lithium thiogallate (LiGaS2) (P-3m1), (10-10) slab, 15.3 Å thick layer by PW91 → ionization potential 6.3 eV
monoclinic gallium telluride, 2D form, 2L by HSE06@PBE → ionization potential 5.2 eV [experimental value: GaTe (C2/m): ionisation energy 4.95 eV]
ZrO2 (Pca21), (100) surface, 10.5 Å film by r2SCAN+rVV10 (remark: doubtful: the cells may differ in a second way, such as a distortion that only some of them made, so their differences needn't come from the stated change) → ionization potential 7.6 eV
BiSb3S4Te2, 2D form by DFT (PBEsol) (remark: doubtful) → ionization potential 6.0 eV
cesium triiodide (CsI3) (Pnma), (001) slab, 15.1 Å thick layer by DFT (PBE) → ionization potential 6.0 eV
Cd3ZnSSe3 (Cm), (010) slab, 10.4 Å thick layer by HSE06 hybrid DFT → ionization potential 6.4 eV
Ti2N2O (Cmc2_1), (010) slab, 6.0 Å thick layer by DFT-LDA → ionization potential 5.0 eV
Ba2LaNbO6 (C2/m), (010) slab, 9.1 Å thick layer by DFT (PBEsol) → ionization potential 5.0 eV
CdZnSeTe (R3m), (11-20) slab, 6.4 Å thick layer by DFT (PBEsol) → ionization potential 5.4 eV
1T-hafnium disulfide (P-3m1), 2D form, 4L by PBE+D3(BJ) → ionization potential 6.3 eV
InGaAlAs3, (100)-oriented slab, thickness ≈ 8 Å, indexed as {100} in the underlying tetragonal cell, Sb substituted for the outermost As by DFT (PBEsol) → ionization potential 4.4 eV
emplectite (CuBiS2), (100) slab, 6.2 Å thick layer by DFT (PBEsol) → ionization potential 4.2 eV
monoclinic indium monoselenide (C2/m), 2D form, 3L by PBE+D3(BJ) → ionization potential 5.5 eV
CaFCl (P3m1), 2D form, thickness 1 layer by HSE06@PBE (remark: doubtful) → ionization potential 7.2 eV
GaAlWO6 (P-421m), (100) surface, 9.2 Å film by DFT (PBEsol) → ionization potential 7.5 eV
Hf2ZrSe6 (P-31m), 2D form, 2L by r2SCAN+D3(BJ)-ATM → ionization potential 5.9 eV
SnPtS4 (P2/m), 2D form, 2L by PBE+D3(BJ) → ionization potential 6.1 eV
BeZn2S3 (P3m1), (11-20) surface, 7.3 Å film by HSE06@PBE → ionization potential 7.0 eV
magnesium metasilicate (MgSiO3) (C2/m), (001) slab, 5.6 Å thick layer by PBE+D3(BJ) → ionization potential 6.6 eV
ThTe2I2 (C2/m), 2D form, 2L by rVV10 → ionization potential 5.5 eV
SnSSe (P3m1), 2D form, thickness 1 layer by DFT-LDA (remark: doubtful) → ionization potential 6.4 eV
TiO2 (P3121), (10-11) surface, 3.9 Å film by r2SCAN+rVV10 → ionization potential 7.8 eV [experimental value: TiO2 (anatase, I41/amd): ionisation energy 7.3 eV (valence band maximum relative to vacuum)]
ZrSSe (P-3m1), 2D form, thickness 1 layer by rSCAN (remark: doubtful) → ionization potential 6.2 eV
In2GaAs3 (Imm2), (100) surface, 8.4 Å film by DFT (PBEsol) → ionization potential 4.9 eV
ilmenite-type lithium niobate (R-3), (10-11) slab, 8.7 Å thick layer by DFT (PBE) → ionization potential 7.3 eV
α-quartz GeO2 (P3121), (0001) surface, 13.3 Å film by HSE06 hybrid DFT → ionization potential 9.7 eV
Ga2Al2GeO8 (C2/m), (001) slab, 7.6 Å thick layer by WC → ionization potential 6.8 eV
SbAs (R3m), (11-20) surface, 6.1 Å film by r2SCAN meta-GGA → ionization potential 5.1 eV
CaMg2Sb2 (P-3m1), (10-11) surface, 14.2 Å film by HSE06 hybrid DFT → ionization potential 5.3 eV
tetragonal tin monoxide, 2D form, thickness 1 layer by PBE+D3(BJ) → ionization potential 5.4 eV [experimental value: SnO (P4/nmm): ionisation energy 4.65 eV (film, p-type, measured in air, photoelectron spectroscopy in air)]
ordered Ge0.5Si0.5O2 (Cmmm), (100) slab, 12.3 Å thick layer by r2SCAN meta-GGA → ionization potential 8.4 eV
layered hexagonal aluminum nitride (P6_3/mmc), (0001) slab, 10.4 Å thick layer by HSE06@PBE → ionization potential 6.2 eV [experimental value: AlN (P63mc): ionisation energy 9.5 eV (air-exposed epitaxial film, unchanged after sputter and anneal, synchrotron ARUPS)]